{"compound": "Be on Ni's site in amorphous Ni50Ta50", "system": "mean over sites", "method": "r2SCAN", "remark": "not checked against measurements; a learned potential made the glass; only 2 sites gave a value; sites were chosen for an easy hop of the host's atom", "binding energy with an adjacent nickel vacancy, positive when binding is favorable [eV]": -0.20, "migration barrier into a neighboring Ni vacancy [eV]": 1.63}